formula & symmetry & system & method & result \\
\hline
Cs2CdSbH & P21/m & - & DFT (LDA) & heat of formation -0.38 eV per atom \\
Ta2V2C3 & P-1 & Zr substituting for Ta, 1 in 10 & DFT-r2SCAN & energy of substitution -0.43 eV \\